When interstitial O at the metastable form of the coincidence interface of tetragonal MoSi2(110) with O-terminated α-quartz SiO2(0001) (one solute atom per 1.59 nm², matched at 9:7 surface cells, rotated by 19°, SiO2 strained by 4.4% and 4%) is calculated with r2SCAN (remark: not checked against measurements; an idealized interface, with no sites tried inside the SiO2; the partner has distorted; the clean interface may be only metastable; the host has moments that may be an artifact; on the faces it's nearly two separate defects; the conductor would break within itself first; the fracture surfaces are metastable; the bare oxygen-rich face may have a lower form), the bulk-to-free-surface segregation energy of an interstitial solute, bulk MoSi2 to MoSi2 fracture surface (negative ⇒ segregation favoured) is -4.89 eV.
We ran r2SCAN on a Ga atom (bonded to 4 O; 3.04 Å from the defect) at an O vacancy (charge 0; the missing O was bonded to 3 Ga; nearest metals Ga at 1.6 Å, Ga at 1.7 Å, Ga at 2.1 Å, Zn at 2.8 Å and Ga at 3.0 Å) in amorphous ternary oxide containing gallium and zinc in a mole ratio of 5 to 1 (remark: such values missed their lab check; a learned potential made the glass) and found that its gallium-71 quadrupolar coupling C_Q is 17.4 MHz and its quadrupolar asymmetry parameter η_Q is 0.22.
When Ag interstitial migration in Nb (columbium) (Im-3m, cubic) is calculated with r2SCAN (remark: not checked against measurements; activation energies built on it missed their lab check), the barrier to long-range 3D migration is 0.19 eV.
We ran HSE06 on an Al vacancy near the interface of SiO2 on the polar faces of Al0.25Ga0.75N (3.9 Å into the Al0.25Ga0.75N from interface 2, the N face, (000-1), of Al0.25Ga0.75N against SiO2, at a site bonded to 4 N) (remark: one site in one model; not converged with the cell's size; this method missed its lab check) and found that its effective U for charge state -1 is -0.09 eV.
When an O atom (bonded to 2 In and 2 Ga; 3.28 Å from the defect) at interstitial H (charge -1; as a hydroxyl; nearest metals Ga at 2.3 Å, Ga at 2.6 Å, In at 2.6 Å, In at 2.9 Å and Ga at 3.1 Å) in amorphous ternary oxide containing indium and gallium in a mole ratio of 1 to 1 is calculated with r2SCAN (remark: such values missed their lab check; a learned potential made the glass; metals trap two of the electrons, and in HSE06 such forms are almost never as stable as charge +1; includes a lasting rearrangement of the glass), the ¹⁷O C_Q is -3.26 MHz and the quadrupolar asymmetry parameter η_Q is 0.41.
When the reaction PH2* → PH* + H* (decomposition of an adsorbed fragment; the group's H moves to a surface Ge atom that is two bonds from its site, and its P atom bonds to a surface Ge atom that is two bonds from its site) at the two atoms of one dimer (Ge-PH2 and Ge-H) on otherwise clean Ge(001) surface in its 2×1 reconstruction under +1.5% in-plane strain (2.64 nm² cell) is calculated with transition-state theory on rev-vdW-DF2//r²SCAN+rVV10 (remark: r2SCAN+rVV10 missed its lab check on barriers; a state with two lone dangling bonds may have a lower, spin-polarized form; a structure isn't fully relaxed; its electronic state is in doubt; the path was followed in a higher electronic state), the base-10 logarithm of the barrier-crossing rate constant in s⁻¹ at 300 °C is 0.8, the base-10 logarithm of the barrier-crossing rate constant in s⁻¹ at 400 °C is 2.5 and the base-10 logarithm of the barrier-crossing rate constant in s⁻¹ at 500 °C is 3.9.
We ran DD-PBE0 on HSE06 geometries on F on O's site next to Zr on Y's site in cubic Y2O3 (Ia-3) (charge +1, spin 1/2, on the Y site with 6 O at a mean 2.28 Å, about C1 symmetry, nucleus: O with 1 Zr at 2.25 Å and 3 Y at 2.29 to 2.34 Å, 2.25 Å from the atom with the most spin) (remark: the sign means little, as η is near 1) and found that its quadrupolar coupling constant χ of oxygen-17 is 0.73 MHz.
We ran r²SCAN+rVV10 on a surface O atom (bonded to 3 Al, and to Ti of the adsorbate; 0.5 Å below the adsorbate-free surface's top heavy atom) beside intact adsorbed TiCl4 on bare amorphous Al2O3 (coverage 0.90 per nm²) (remark: one small patch, and a learned potential made the glass; at best metastable, as a reacted form is lower) and found that its shortest O–Al bond is 1.77 Å, its longest O-Al bond distance is 2.20 Å and its d(O–Ti_ads) is 2.04 Å.
When the band of the skeletal bend at C bonded to four Si (mixed with the motion of the slab's own bonds; symmetric Si-C stretch of C bonded to four Si; one mode per cell) at the reacting site after the step Si2H6(g) → Si2H5* + H* (at the two atoms of one dimer (bare Si and bare C)) on bare Si(001) slab with the (2×1) reconstruction (2.4 nm² cell) is calculated with r²SCAN+rVV10 (remark: the product may have lower forms), the vibrational frequency in the harmonic approximation is 595 cm⁻¹.
We ran r²SCAN+rVV10 on Zn_Hf defect in a free-standing 1T-HfS2 monolayer (remark: a lower bound, as the guest's own compounds aren't counted; not checked against measurements) and found that its zero-charge defect formation energy, hafnium-rich growth conditions, bulk hcp Zn as reference phase is 5.75 eV and its zero-charge defect formation energy, sulfur-rich growth conditions, bulk hcp Zn as reference phase is 0.54 eV.
We ran rev-vdW-DF2 on the band of the antisymmetric N-H stretch of NH2 bonded to Si (the lower in wavenumber of 2 such; one mode per cell) at the reacting site before the step N-H* + HfCl4 → N-HfCl3* + HCl on amorphous Si3N4 surface terminated with 4.3 NH2 and 4.3 NH groups per nm² (1.2 nm² cell) (remark: such values missed their lab check in r2SCAN+rVV10; one small patch, and a learned potential made the glass) and found that its vibrational frequency in the harmonic approximation is 3451 cm⁻¹.
When gaseous Sn(CH3)2 is calculated with ωB97X-D3(BJ), the dipole moment μ is 0.45 D.